## a free-standing (001) film of 6 cation layers cut from polar orthorhombic (Pca21) Hf0.5Zr0.5O2, polar axis c, Hf and Zr in alternate planes, 1×2 cell, with 2 × (OH⁻ added on the positive face and H⁺ added on the negative face), doped with 1 Zn for Hf and 1 O vacancy per 53 Å² cell, dopants in the middle layers
r2SCAN+rVV10 results
remark: not checked against measurements; the doped film is only metastable; includes a rearrangement of a face; sensitive to the arrangement of H; its sign can depend on which middle layer the dopants took
change in E_vac(positive polar face) − E_vac(negative polar face) due to doping: -0.33 eV

## gas-phase dissociative electron attachment e⁻ + VH(NHMe)3 → VH(NHMe)2 + NHMe⁻
ωB97M-V//ωB97X-D3(BJ) results
remark: not checked against measurements; unsure, as CCSD(T) disagrees
Eth (thermochemical, 0 K): 2.61 eV

## wurtzite AlN (P63mc), Li on Al's site next to Si on Al's site, charge 0, spin 1/2, about C1 symmetry, nucleus: Al with 4 N at 1.86 to 1.92 Å, 1.88 Å from the atom with the most spin
r2SCAN on HSE06 geometries results
quadrupole coupling constant CQ(²⁷Al): -4.48 MHz
N↑ − N↓ in the atom's Voronoi cell: -0.003 electrons

## MgO, palladium replacing magnesium, charge +1, spin 1/2, about D4h symmetry, nucleus: Mg with 6 O at 2.07 to 2.20 Å, 4.24 Å from the atom with the most spin, mean of 4 alike
PBEsol on HSE06 geometries results
magnesium-25 quadrupole coupling constant eQV_zz/h: 4.41 MHz
N↑ − N↓ in the atom's Voronoi cell: 0.002 electrons

## amorphous indium-zinc oxide (1:5 In:Zn), In atom (bonded to 5 O at 2.06 to 2.26 Å), defect-free, quenched sample 4
r2SCAN with semicore states results
remark: such values missed their lab check, which had only other elements; a learned potential made the glass
¹¹⁵In quadrupolar coupling constant C_Q: 134 MHz

## theta-Al2O3, complex of an oxygen vacancy and silicon replacing aluminum, charge +1, at a 3-fold site of O, C1 symmetry, atom: the defect's Si, with 3 O as neighbours
PBEsol at r2SCAN's lattice results
Einstein wavenumber ν̃_E in the stiffest direction with the remaining atoms held fixed: 552 cm^-1

## amorphous Si3N4 with 4.3 NH2/nm² and 4.3 NH/nm², band of the N-H stretch of NH bonded to two Si (one mode per cell) at the reacting site before the step N-H* + Hf(NMe2)4 → N-Hf(NMe2)3* + HNMe2, 1.2 nm² cell
PBEsol results
remark: not checked against measurements; one small patch, and a learned potential made the glass; rough, from few k-points
IR intensity per cell summed over both in-plane directions: 5.8 km/mol

## N-site-doped AlN (P63mc, [As]/([As]+[N]) = 2.78%, N_As = 1.3×10²¹ cm⁻³), periodic array of neutral dopants, at the undoped r2SCAN lattice, no spin-orbit coupling
LAK on r2SCAN geometries results
remark: not checked against measurements
root-mean-square matrix element for electron scattering by dopants, multiplied by the cell volume, at wavevector transfer 0.63 Å⁻¹ and 0.80 eV from the band edge: 82 eV Å³

## bare Ta(110), Cl atom (bonded to 3 Ta of the surface) of reacted AlMe2Cl (split into C2H5Al (on Ta), H (on Ta) and Cl (on Ta)), coverage 0.81 per nm²
r2SCAN on r2SCAN+rVV10 geometries results
remark: other products may be lower
Cl Bader charge (ground state): -0.74 e
final-state Bader charge of Cl, including the core-hole charge: -0.18 e
ΔN_Bader of the adsorbate (core-hole state minus ground state, overestimates charge transfer): 0.52

## interstitial H in amorphous In2O3 (in cells of 150 atoms), mean over samples
HSE06 (relaxed in HSE06) results
remark: a learned potential made the glass; not checked against measurements; the RPA puts such levels lower in energy
Ec − E(+1/-1) between the ground-state sites of the two charge states (q = -1: hydride only): -1.48 eV

## otherwise clean Ge(001)-2×1, reaction Ga(CH3)2* → GaCH3* + CH3* (decomposition of an adsorbed fragment; the group's CH3 moves to a surface Ge atom that is three or more bonds from its site, and its Ga atom bonds to a surface Ge atom that is bonded to its site) at neighbouring atoms of two dimers in one row (Ge-Ga(CH3)2 and Ge-CH3), 2.56 nm² cell
r2SCAN+rVV10 results
remark: this method missed its lab check on barriers; a lower path may exist; the surface rearranged as it relaxed
ΔE‡: 0.61 eV
Ea,rev: 0.99 eV

## clean C54-TiSi2(001) slab, C atom (bonded to N and 3 C) of intact adsorbed Ta(NtBu)(NEt2)3, coverage 0.64 per nm²
RPBE ΔSCF on r2SCAN+rVV10 geometries results
remark: its lab check passed, but had no case like this; the thin slab distorts; the surface is metastable, as it has a lower form; partly dissociated, with a bond stretched by over 18%; at best metastable, as a reacted form is lower; a bond of the surface opens
BE(C 1s) relative to the Fermi edge with single-line experimental calibration: 286.53 eV

## Q³ α-cristobalite SiO2(101) surface (4.9 SiOH nm⁻²), band of the wag of CH2 bonded to C and N (the higher in wavenumber of 2 such; one mode per cell) at the reacting site after the step O-H* + SiMe3(NEt2) → O-SiMe2(NEt2)* + CH4, 1.6 nm² cell
PBEsol results
remark: such values missed their lab check in r2SCAN+rVV10; the product may have lower forms
harmonic frequency: 1355 cm^-1

## solid Al2(C11H23NO3)2(Me)2 (C11H23NO3 has SMILES COCCN(CC(C)(C)[O-])CC(C)(C)[O-]), molecular crystal, space group P-1, 1 formula unit per primitive cell
rev-vdW-DF2 results
min. intermol. Al-C dist.: 4.38 Å

## elementary step Si2H6* → SiH3SiH2* + H* on Cl-covered Mo(321) with 7.2 preadsorbed Cl atoms per nm², 1.11 nm² cell
RPBE//rev-vdW-DF2 results
remark: the layer rearranges into a higher form than its reference, and a lower one may exist; an adsorbed state may be short-lived; it may split as it lands; the reactant is unbound in this method, so this means little
transition-state energy relative to the adsorbed reactant: 0.05 eV

## reaction Si2H6* + F* → SiH3SiH2* + HF* on Ru/Si-terminated CsCl-type RuSi(110) precovered with 12.3 F per nm², 0.97 nm² cell
RPBE//rev-vdW-DF2 results
remark: the layer has a lower arrangement that the search missed; the surface itself rearranges; the layer rearranges into a lower form than its reference; may include a further rebuilding of the surface; only an estimate, as no saddle converged; it binds differently on the clean surface
ΔEa,app (covered − clean), with gas-phase reference states: 3.27 eV

## aqueous Zr-O scission with F⁻ as the etching species (Zr(OH)F2-OZr(OH)3 cluster for ZrO2), 3 further explicit waters, etchant at 1 mol/L, a path on which the metal first binds the new group
r2SCAN-D4/SMD//B3LYP-D4 results
remark: this method missed its lab check; the change with temperature is unreliable; the metal has fewer neighbors than in many solids, so may react far more easily than its film; the metal may hold too few waters; ωB97M-V's barriers on metals are below measured ones; forms with a further bridge, which can be much lower, were left out
lg(k/s⁻¹) per bond from Eyring theory at 80 °C and c(etchant) = 1 mol/L: 3.9

## hydroxylated m-ZrO2(001) with 7.5 bridging OH per nm², etch step *Zr + *OH + HF(g) + H2O(g) → *Zr-F + H2O(g) + H2O(g) (HF turning OH into H2O, with H2O as the proton's relay), 1.07 nm² cell
RPBE//r2SCAN+rVV10 results
remark: not checked against measurements; a better way to the gas may need less
product desorption energy (total for both gas molecules): 0.08 eV

## ligand-loss step in which adsorbed Ir(CH3C(O)CHC(CH2)O)(acac)2 sheds its CH3C(O)CHC(CH2)O ligand, which stays adsorbed, leaving Ir(acac)2*, on Ir(100), acac: acetylacetonate
optB88-vdW//rev-vdW-DF2 results
remark: the same calculation in rev-vdW-DF2 missed its lab check; the barrier may be too low, as DFT didn't follow the whole path
transition-state energy relative to the adsorbed reactant: 0.84 eV

## HfO2 (Pca21, No. 29), chromium diffusing interstitially, path: the lowest for long-range travel along one line, charge 0
r2SCAN results
remark: a change of spin could lower the barrier; a rival form or path lies close; the supercell may bias an open shell's anisotropy; not checked against measurements
Em(ΔV/V0 = -1.5%, hydrostatic strain): 2.427 eV
Em(ΔV/V0 = +1.5%, hydrostatic strain): 2.186 eV
diffusion barrier at -2% equibiaxial strain in the (001) plane: 2.613 eV
diffusion barrier at +2% equibiaxial strain in the (001) plane: 1.937 eV
diffusion barrier under uniaxial [100] loading, strain -1%: 2.384 eV
diffusion barrier under uniaxial [100] loading, strain +1%: 2.199 eV

## Au self-diffusion in the Σ5 (210)[001] symmetric tilt GB of fcc Au
r2SCAN results
remark: this method missed its lab check
total activation energy for diffusion along [001]: 0.53 eV
total activation energy for diffusion along [1-20]: 0.52 eV

## c-AsB, interstitial titanium atom, charge +1, 3 unpaired electrons, no free-carrier scattering, 1e20 defects/cm³
PBEsol (partly with r2SCAN force constants) + T-matrix and Boltzmann transport results
remark: the same calculation in r2SCAN missed its lab check on dopants that give free carriers; leaves out scattering by the defect's spin or reorientation
mode-averaged phonon-defect scattering rate at ν = 1.5 THz: 0.33 ns⁻¹
mode-averaged phonon-defect scattering rate at ν = 2 THz: 1.1 ns⁻¹
mode-averaged phonon-defect scattering rate at ν = 3 THz: 7.6 ns⁻¹
mode-averaged phonon-defect scattering rate at ν = 4 THz: 62 ns⁻¹
mode-averaged phonon-defect scattering rate at ν = 6 THz: 130 ns⁻¹
mode-averaged phonon-defect scattering rate at ν = 8 THz: 75 ns⁻¹

## polar orthorhombic (Pca21) ZrO2 with Zn on 3.12% of the cation sites and compensating vacancies on 1.56% of the O sites, clamped to the polar phase's (001) plane at +2% biaxial strain, in its own lowest orientation, one quasi-random Zr31ZnO63 cell
HSE06 on r2SCAN+rVV10 geometries results
remark: not checked against measurements
ΔE relative to the polar Pca2_1 film: -14.0 meV per formula unit

## WSi2(112) surface reaction WF6* → WF5* + F* (tetragonal structure, Si-terminated slab, 14.5 at./nm² of preadsorbed F), 1.24 nm² cell
optB88-vdW//rev-vdW-DF2 results
remark: the same calculation in rev-vdW-DF2 missed its lab check on clean surfaces' barriers; the barrier may be too high, as the path starts above the reactants' lowest state; the surface itself rearranges; counts from the reactant's rearranged layer; the top may be too high, as its layer is in a higher form than the reactant's; may include a further rebuilding of the surface; no saddle, and the path may rise further
barrier along the proposed path, relative to the gas-phase reactant: 0.75 eV